Crystal; Space group; Case; Functional; Remark; Result
L12 TiAl3; Pm-3m; (111) surface, 4.6 Å film; DFT-r2SCAN; -; vacuum work function 4.40 eV
MnFe5Co2Ni2; P4mm; Ir substituting for Co (next to 4 Co and 8 Fe), 25% Ir; DFT-PBEsol; doubtful; "density of states within about 0.4 eV of the Fermi energy 1.216 states/eV per atom; degree of spin polarisation around E_F 9.19 %; net spin magnetization integrated over the cell 20.54 μB; highest spin moment of any atom 2.379 μB"